{"compound": "monoclinic C4K3N4Na", "space_group": "Pm", "method": "r²SCAN", "direction-averaged optical dielectric constant": 1.572, "static refractive index n(0) averaged over directions": 1.254}
{"compound": "monoclinic AsO4Sc", "space_group": "P2/c", "method": "GGA-PBEsol", "volume [Å³ per atom]": 10.3}
{"compound": "tetragonal CaO2PbS", "space_group": "P4mm", "method": "MACE-MPA-0 (machine-learned potential)", "lowest q = 0 optical phonon frequency ν_opt (minus sign if imaginary) [cm^-1]": 83.98}
{"compound": "rhombohedral CrTi2V3", "space_group": "R-3m", "method": "HSE12s", "volume [Å³ per atom]": 14.2}